First-principles data

crystal & space group & case & method & remark & result \\
\hline
SnS & No. 186 & same cell size and shape as PbS & rev-vdW-DF2 & - & electronic DOS in a window of about ±0.2 eV centered on the Fermi energy 0.051 states/eV per atom \\
HfReS2Se2 & P-6m2 & +2.4% biaxial strain in the (0001) plane, other dimensions held & GGA-PBE & - & electronic DOS in a window of about ±0.2 eV centered on the Fermi energy 0.390 states/eV per atom \\
1T-PtSe2 & No. 164 & -3% (0001) biaxial strain & PBE+D3(BJ) & - & electronic DOS in a window of about ±0.2 eV centered on the Fermi energy 0.236 states/eV per atom; mean Fermi speed 4.330 10⁵ m/s; E_strained − E_unstrained 21.97 meV/atom; mean in-plane stress σ_∥ (positive = tensile) -5.881 GPa \\
CsCl-type RuSi & - & under uniaxial strain of -4.5% in the [001] direction, other dimensions fixed & GGA-PBEsol & doubtful & electronic DOS in a window of about ±0.2 eV centered on the Fermi energy 0.110 states/eV per atom \\
Ti2CN & No. 166 & - & LDA & - & electronic DOS in a window of about ±0.2 eV centered on the Fermi energy 0.316 states/eV per atom; mean Fermi speed 6.187 10⁵ m/s \\
InAlO3 & R3m & - & GGA-PBE & doubtful & electronic DOS in a window of about ±0.2 eV centered on the Fermi energy 0.133 states/eV per atom \\
SnRuSr2O6 & No. 87 & - & GGA-PBE & - & electronic DOS in a window of about ±0.2 eV centered on the Fermi energy 0.499 states/eV per atom; electron spin polarization in an energy window around E_F -99.96 %; max. atomic spin moment m_s 1.059 μB \\
TiCr3Si4 & No. 146 & same cell size and shape as Cr3MnSi4 & GGA-PBEsol & - & electronic DOS in a window of about ±0.2 eV centered on the Fermi energy 0.667 states/eV per atom \\